First-principles data

[WC] WTiSiGe in Pmm2, neutral Ge-on-W antisite, 32-atom cell, from the pure elements (remark: doubtful: it includes the strain energy of another functional's geometry): formation energy = 0.84 eV
[DFT (PBE)] HfSi in P63/mmc, (11-20) surface, 3.7 Å film (remark: doubtful): density of states within about 0.2 eV of the Fermi level = 0.446 states/eV per atom